Relaxed structures from a DFT study of interstitial C near the interface of nitrided SiO2 on the polar faces of 4H-SiC

They can include metastable forms and reference structures, such as a clean host or a free molecule. Learned potentials proposed many of the starting structures, and made any amorphous part.

A periodic cell (C167H6N26O124Si244, charge -2, net moment 2 μB), relaxed in HSE06:
567
Lattice="10.6704 11.089 0 -11.524 11.089 0 -0.4669 -0.38 26.8402" pbc="T T T"
C -3.533 11.733 0.559
C 7.551 11.808 0.571
C 6.4 6.879 0.683
C 3.321 7.286 0.711
C 0.217 7.931 0.688
C -9.548 13.109 0.738
C 1.59 13.152 0.731
C 2.852 18.375 0.714
C -0.231 19.029 0.715
C -0.989 2.942 0.839
C -4.766 6.514 0.782
C -1.428 14.024 0.805
N -4.477 14.572 0.782
C 1.219 5.05 0.888
N -2.723 8.763 0.915
N 8.399 8.856 0.925
N -5.701 9.545 0.9
N 5.391 9.635 0.926
N -0.556 10.961 0.92
N 10.533 10.977 0.935
N -6.55 12.421 0.947
N -7.426 15.274 0.86
C 0.762 16.146 0.885
N -1.856 5.819 1.044
N -8.667 10.231 0.976
N 2.446 10.255 0.977
N 4.564 12.491 0.963
N 6.654 14.706 1.009
N 3.75 15.381 1.006
N -2.319 16.92 1.006
Si -6.08 7.846 1.316
Si 5.02 7.921 1.347
Si 2.004 8.538 1.347
Si -1.048 9.273 1.306
Si -3.995 9.984 1.274
Si 7.098 10.04 1.29
Si -1.81 12.211 1.322
Si 9.294 12.23 1.338
Si -4.866 12.944 1.341
Si -1.473 20.399 1.331
Si 0.757 3.325 1.446
Si 2.992 5.479 1.414
Si -3.052 7.066 1.434
Si -6.977 10.738 1.387
Si 4.125 10.787 1.405
Si -9.966 11.406 1.39
Si 1.142 11.409 1.38
Si 6.243 13.004 1.38
Si -7.817 13.639 1.367
Si 3.315 13.689 1.393
Si 0.304 14.417 1.436
Si -2.862 15.219 1.389
Si 2.496 16.607 1.448
Si -3.467 18.229 1.405
Si 1.551 19.63 1.362
Si -2.331 4.138 1.465
Si -0.153 6.237 1.48
Si 5.401 15.87 1.466
Si -0.627 17.33 1.484
C -6.115 7.768 3.226
C 4.979 7.807 3.242
C 1.989 8.497 3.245
C -0.977 9.233 3.222
C -3.978 10.021 3.202
C 7.123 10.044 3.216
C -1.853 12.219 3.225
C 9.249 12.225 3.241
C -4.827 12.944 3.23
C -1.397 20.332 3.241
C 0.738 3.333 3.315
C -2.277 4.089 3.33
C 2.892 5.555 3.288
C -0.122 6.285 3.334
C -3.126 7.054 3.306
C -6.967 10.723 3.272
C 4.125 10.751 3.288
C -9.953 11.461 3.279
C 1.139 11.47 3.27
C 6.273 12.951 3.269
C -7.824 13.678 3.259
C 3.268 13.688 3.286
C 0.297 14.421 3.303
C -2.741 15.172 3.266
C 5.415 15.92 3.33
C 2.437 16.654 3.314
C -0.571 17.372 3.332
C -3.552 18.167 3.282
C 1.555 19.578 3.256
C -5.676 15.936 3.384
Si -2.269 10.483 3.85
Si -6.095 14.244 3.849
Si 0.296 1.606 3.9
Si 2.458 3.833 3.912
Si -0.552 4.56 3.935
Si -3.55 5.329 3.942
Si 4.615 6.043 3.882
Si 1.603 6.775 3.902
Si -1.409 7.534 3.915
Si -4.407 8.296 3.877
Si 6.688 8.304 3.875
Si -7.399 9.002 3.883
Si 3.701 9.014 3.89
Si 0.716 9.734 3.881
Si 8.832 10.489 3.865
Si -5.258 11.237 3.878
Si 5.838 11.235 3.901
Si -8.24 11.966 3.9
Si 2.844 11.966 3.913
Si -0.145 12.692 3.892
Si -3.144 13.446 3.877
Si 7.972 13.443 3.909
Si 4.986 14.181 3.917
Si 2.003 14.921 3.924
Si -1.023 15.643 3.905
Si -4.033 16.419 3.887
Si 4.14 17.151 3.924
Si 1.141 17.871 3.92
Si -1.855 18.631 3.916
Si 0.29 20.828 3.896
C 0.294 1.609 5.793
C 2.445 3.837 5.803
C -0.555 4.57 5.815
C -3.549 5.325 5.821
C 4.558 6.085 5.803
C 1.582 6.791 5.8
C -1.416 7.537 5.803
C -4.411 8.281 5.784
C 6.689 8.287 5.787
C -7.395 9.001 5.789
C 3.698 9.016 5.795
C 0.718 9.737 5.781
C -2.269 10.479 5.759
C 8.83 10.483 5.772
C -5.255 11.225 5.783
C 5.841 11.231 5.801
C -8.241 11.962 5.796
C 2.851 11.969 5.806
C -0.138 12.696 5.785
C -3.124 13.443 5.778
C 7.978 13.441 5.801
C -6.103 14.169 5.78
C 4.996 14.184 5.805
C 2.007 14.925 5.808
C -0.992 15.655 5.794
C -3.953 16.427 5.804
C 4.142 17.152 5.809
C 1.148 17.878 5.81
C -1.842 18.632 5.804
C 0.295 20.826 5.792
Si 0.738 3.338 6.409
Si -2.268 4.085 6.412
Si 2.879 5.57 6.412
Si -0.129 6.305 6.408
Si -3.124 7.051 6.422
Si -6.111 7.784 6.424
Si 4.982 7.783 6.419
Si 2.001 8.512 6.423
Si -0.987 9.259 6.411
Si -3.977 10.002 6.404
Si 7.122 9.997 6.413
Si -6.962 10.732 6.41
Si 4.131 10.733 6.421
Si -9.945 11.461 6.401
Si 1.143 11.46 6.4
Si -1.85 12.203 6.386
Si 9.259 12.199 6.4
Si 6.273 12.95 6.425
Si -4.834 12.956 6.403
Si -7.791 13.693 6.403
Si 3.289 13.693 6.417
Si 0.292 14.426 6.403
Si -2.708 15.181 6.397
Si -5.678 15.918 6.368
Si 5.416 15.914 6.429
Si 2.437 16.653 6.419
Si -0.571 17.39 6.405
Si -3.552 18.135 6.417
Si 1.572 19.601 6.428
Si -1.413 20.347 6.416
C -1.411 1.106 8.281
C 0.734 3.339 8.295
C -2.274 4.091 8.286
C -5.255 4.823 8.318
C 2.872 5.564 8.298
C -0.136 6.311 8.29
C -3.12 7.047 8.317
C -6.109 7.778 8.317
C 4.988 7.784 8.318
C -9.096 8.511 8.328
C 2 8.512 8.325
C -0.983 9.262 8.308
C -3.976 9.996 8.303
C 7.122 9.998 8.31
C -6.962 10.728 8.312
C 4.134 10.731 8.32
C -9.943 11.456 8.284
C 1.151 11.455 8.283
C -1.841 12.194 8.271
C -4.822 12.952 8.303
C 6.274 12.954 8.316
C -7.795 13.695 8.29
C 3.3 13.696 8.297
C 0.301 14.427 8.29
C -2.702 15.177 8.278
C -5.68 15.913 8.292
C 2.445 16.652 8.3
C -0.567 17.397 8.286
C -3.547 18.139 8.318
C -1.409 20.351 8.313
Si -1.005 2.839 8.864
Si -3.969 3.595 8.936
Si 1.164 5.098 8.887
Si -1.83 5.807 8.93
Si -4.828 6.549 8.944
Si 0.289 8.023 8.949
Si -2.689 8.775 8.936
Si 8.407 8.773 8.939
Si -5.681 9.498 8.943
Si 5.416 9.496 8.948
Si -11.642 10.985 8.934
Si -0.55 10.986 8.929
Si -3.544 11.723 8.927
Si 7.556 11.719 8.935
Si -6.53 12.46 8.931
Si 4.565 12.457 8.941
Si -9.488 13.17 8.883
Si 1.601 13.169 8.883
Si -1.44 13.928 8.858
Si -4.403 14.687 8.921
Si -7.378 15.42 8.936
Si 3.712 15.418 8.949
Si 0.73 16.186 8.885
Si -2.265 16.893 8.925
Si -5.257 17.633 8.934
Si -0.141 19.11 8.948
Si -7.814 7.28 8.957
Si 3.286 7.279 8.953
Si -8.67 10.237 8.952
Si 2.424 10.236 8.953
C -1.012 2.837 10.713
C -9.478 13.157 10.746
C 1.617 13.157 10.745
C -1.441 13.925 10.71
C 0.737 16.199 10.748
C -3.96 3.6 10.831
C 1.165 5.11 10.751
C -1.825 5.803 10.833
C -4.823 6.547 10.841
C -2.684 8.782 10.832
C -5.685 9.485 10.846
C -11.633 10.994 10.841
C -0.538 10.994 10.837
C -3.538 11.724 10.827
C 7.56 11.725 10.833
C -6.533 12.457 10.831
C 4.563 12.457 10.836
C -4.389 14.689 10.823
C -2.254 16.891 10.831
C -5.251 17.635 10.837
C -3.111 19.871 10.835
C -7.819 7.271 10.864
C 3.278 7.272 10.864
C 0.277 8.019 10.86
C 5.412 9.486 10.85
C -8.675 10.23 10.865
C 2.421 10.23 10.867
C -7.377 15.42 10.854
C 3.719 15.42 10.859
C -0.15 19.107 10.86
Si 0.733 3.336 11.137
Si 0.302 14.425 11.135
Si -1.389 1.146 11.432
Si -2.231 4.066 11.431
Si -3.106 7.05 11.431
Si -3.98 10.003 11.448
Si -1.818 12.235 11.428
Si -4.826 12.966 11.432
Si 6.271 12.965 11.437
Si -2.662 15.153 11.427
Si -3.536 18.138 11.429
Si -5.232 4.824 11.477
Si 2.845 5.542 11.487
Si -0.119 6.278 11.485
Si -6.112 7.753 11.49
Si 4.985 7.751 11.49
Si -9.114 8.497 11.482
Si 1.984 8.495 11.484
Si -0.98 9.283 11.471
Si 7.118 10.002 11.452
Si -6.958 10.73 11.457
Si 4.138 10.727 11.459
Si -9.934 11.487 11.499
Si 1.161 11.485 11.497
Si -7.819 13.693 11.456
Si 3.275 13.691 11.458
Si -5.66 15.913 11.473
Si 2.416 16.631 11.488
Si -0.55 17.366 11.483
Si -1.408 20.372 11.472
C 0.736 3.329 12.861
C 0.308 14.419 12.86
C -1.369 1.173 13.33
C -2.191 4.051 13.347
C -3.095 7.061 13.297
C -3.988 10.012 13.335
C 7.109 10.012 13.339
C -6.959 10.715 13.349
C -1.797 12.262 13.328
C -4.84 12.977 13.305
C 6.256 12.977 13.306
C -2.62 15.139 13.348
C -3.523 18.15 13.296
C -5.188 4.835 13.394
C 2.826 5.503 13.43
C -0.125 6.252 13.44
C -6.128 7.723 13.413
C 4.969 7.721 13.415
C -9.129 8.486 13.368
C 1.968 8.484 13.371
C -0.983 9.315 13.381
C 4.136 10.714 13.351
C -7.834 13.704 13.368
C 3.261 13.705 13.368
C -5.615 15.922 13.393
C 2.399 16.592 13.428
C -0.553 17.342 13.439
C -1.412 20.405 13.384
C -9.93 11.509 13.49
C 1.165 11.509 13.488
Si 0.359 1.842 13.885
Si -2.69 2.361 13.915
Si 2.212 3.737 13.878
Si -0.371 4.383 13.887
Si -3.424 5.334 13.918
Si -1.414 7.584 13.949
Si -7.413 8.986 13.922
Si 3.684 8.983 13.926
Si -2.294 10.557 13.936
Si 8.802 10.558 13.941
Si -5.268 11.255 13.941
Si 5.828 11.254 13.94
Si -0.07 12.931 13.882
Si -3.117 13.448 13.918
Si 1.782 14.826 13.877
Si -0.801 15.472 13.886
Si -3.854 16.422 13.917
Si -4.395 8.267 13.962
Si 6.7 8.265 13.963
Si -8.186 11.982 14.003
Si 2.908 11.981 14
Si -6.101 14.22 13.989
Si 4.995 14.22 13.986
Si -1.844 18.674 13.95
Si -6.543 5.963 14.055
Si 4.554 5.96 14.059
Si 1.569 6.733 14.089
Si -10.378 9.746 14.062
Si 0.721 9.745 14.064
Si 1.142 17.825 14.079
C 0.733 3.3 15.174
C 0.305 14.389 15.172
H -4.378 8.263 15.442
H 6.718 8.261 15.444
O -3.107 5.449 15.527
O -7.608 8.947 15.545
O 3.489 8.944 15.548
O -3.544 16.544 15.529
O -2.708 2.199 15.553
O -2.548 10.742 15.569
O 8.547 10.749 15.575
O -7.877 12.066 15.626
O 3.216 12.067 15.623
O -3.132 13.28 15.557
O 4.558 5.67 15.701
N -1.571 7.773 15.661
N -5.221 11.507 15.684
N 5.874 11.509 15.682
N 4.95 14.198 15.748
O 4.132 16.765 15.696
N -2.005 18.866 15.664
N 0.745 9.431 15.809
N -6.145 14.198 15.752
N 0.315 20.52 15.806
N 1.641 6.8 15.87
N 1.217 17.893 15.859
Si -3.6 11.846 16.186
Si 7.494 11.857 16.184
H 0.716 3.273 16.262
Si -8.962 8.448 16.284
Si 2.137 8.442 16.291
Si -6.462 12.562 16.294
Si 4.632 12.561 16.285
H 0.289 14.36 16.26
Si -2.076 6.316 16.423
Si -2.513 17.408 16.425
O -0.708 5.449 16.713
Si -0.605 8.774 16.69
Si -6.493 15.586 16.744
Si 4.601 15.588 16.735
O -1.14 16.536 16.694
Si -1.033 19.865 16.691
Si 0.633 6.266 17.206
Si 0.203 17.352 17.177
O -4.95 5.177 17.706
O -2.847 6.771 17.735
O 0.049 7.697 17.724
O -5.371 16.276 17.705
O -3.27 17.853 17.749
O -0.382 18.776 17.716
O 2.596 8.446 17.818
O -8.51 8.461 17.811
O -1.321 9.693 17.81
O -3.595 11.95 17.764
O 7.484 11.986 17.761
O 3.518 15.022 17.846
O -1.731 20.785 17.82
O -6.598 12.608 17.909
O 4.482 12.608 17.9
O -7.555 15.02 17.87
Si -4.186 6.35 18.514
Si -4.611 17.433 18.532
O 1.187 5.665 18.626
O 0.761 16.754 18.6
O -5.103 7.675 18.671
O 6.01 7.676 18.706
O 0.341 0.641 18.799
O -0.117 11.724 18.802
Si -7.482 13.674 18.792
Si 3.582 13.673 18.757
O -8.97 13.077 18.978
O 2.101 13.07 18.959
Si -1.064 10.462 19.203
Si -1.472 21.572 19.204
O -5.042 10.336 19.315
O 6.072 10.346 19.308
Si -3.876 11.471 19.273
Si 7.225 11.491 19.268
Si 2.499 8.848 19.366
Si -8.601 8.86 19.359
O -8.977 10.427 19.418
O 2.105 10.417 19.4
Si -9.766 11.834 19.583
Si 1.312 11.819 19.566
Si -5.526 8.83 19.727
Si 5.579 8.848 19.74
O 8.619 10.881 19.749
O -2.499 10.828 19.775
O -3.607 5.826 19.917
O -4.044 16.889 19.935
O -7.115 8.751 19.965
O 3.99 8.779 19.969
Si 0.284 17.464 20.024
Si 0.754 6.343 20.089
O 1.486 7.817 20.104
O -4.062 12.821 20.13
O 7.013 12.829 20.142
O -1.348 17.28 20.095
O 1.032 18.924 20.08
O -0.892 6.208 20.156
O 4.204 13.87 20.224
O -6.861 13.852 20.257
O -0.349 9.805 20.536
O -0.787 20.918 20.556
O -2.152 3.9 20.834
Si -2.248 5.528 20.753
Si -2.68 16.599 20.759
O -2.574 14.975 20.892
O -4.828 8.431 21.117
O 6.271 8.491 21.146
O -10.114 11.973 21.166
O 0.981 11.961 21.155
Si -3.159 2.732 21.334
O 1.273 5.619 21.432
Si -3.584 13.781 21.357
O 0.777 16.761 21.403
Si 4.716 13.706 21.747
Si -10.885 10.698 21.834
Si 0.221 10.668 21.814
Si -6.375 13.668 21.802
O -4.948 14.448 21.916
O 6.129 14.488 21.877
O 7.596 10.55 22.1
O -2.517 6.123 22.216
O -3.501 10.406 22.177
O -6.021 12.115 22.161
O 5.027 12.177 22.186
O -2.868 17.257 22.211
O -2.417 1.908 22.514
Si -4.49 9.179 22.494
Si 6.683 9.284 22.476
O -2.847 12.896 22.497
O -0.995 11.105 22.748
O -0.576 0.068 22.765
O -9.837 9.928 22.796
O 1.276 9.925 22.783
O -7.486 14.104 22.83
O 3.58 14.221 22.754
Si -2.542 11.39 23.012
Si 8.551 11.482 23.002
Si 0.886 16.864 23.01
Si 1.423 5.664 23.067
O -5.819 9.748 23.194
O 5.391 9.836 23.255
O -3.757 8.14 23.445
O 7.563 8.307 23.367
Si -3.331 6.598 23.505
O 2.302 6.976 23.472
Si -6.231 11.275 23.529
O 1.435 15.45 23.526
Si -3.685 17.821 23.465
O 1.936 17.997 23.462
O 1.977 4.286 23.606
Si 4.868 11.324 23.555
O -5.059 17.028 23.647
O -4.658 5.692 23.713
O -0.025 5.994 23.757
O -0.491 17.186 23.779
O -7.788 11.285 23.876
O 3.308 11.272 23.867
Si 2.781 14.751 24.043
Si -9.065 10.364 24.168
Si 2.023 10.354 24.164
Si -8.067 14.711 24.245
O 4.057 5.171 24.255
O -2.841 11.06 24.582
O 8.165 11.138 24.551
Si 5.276 6.06 24.728
O -6.498 7.311 24.688
O 4.64 7.571 24.703
Si -5.782 5.865 24.848
O -2.388 6.543 24.788
Si -8.093 7.524 24.803
Si 3.017 7.553 24.79
O -5.329 11.793 24.779
O 5.689 11.96 24.815
O 3.794 15.77 24.782
O -2.839 17.694 24.814
O -8.536 9.048 24.923
O 2.488 9.062 24.971
Si -0.913 6.008 25.094
O -10.042 11.186 25.139
O 1.077 11.256 25.105
O -9.01 13.611 25.082
O 2.24 13.634 25.079
Si -1.383 17.134 25.13
O -0.149 2.069 25.249
O -0.458 13.295 25.223
O -3.23 13.393 25.329
O -2.872 2.38 25.393
O -6.711 14.278 25.363
O -1.14 4.448 25.512
Si -3.893 11.888 25.523
Si 7.156 11.964 25.535
O -1.596 15.558 25.477
Si 1.367 1.629 25.689
Si 1.006 12.761 25.691
Si -1.801 13.987 25.831
Si -1.395 2.896 25.86
O 2.624 6.725 26.143
O -0.261 7.109 26.139
O 2.131 17.803 26.144
O -4.984 5.879 26.242
O -0.702 18.216 26.163
C -5.856 16.7 26.465
H 0.792 4.657 26.638
H 0.34 15.77 26.636
Si -6.357 14.955 26.779
